Computed values

When the (100) surface of BaCuBSe3 [C2/m] (5.1 Å film) is calculated with HSE12s+SOC, the conduction band minimum below the vacuum level is 2.7 eV.
When the (11-20) surface of Li2MgZnN2 [R3m] (6.9 Å film) is calculated with DFT-PBEsol, the conduction band minimum below the vacuum level is 2.5 eV.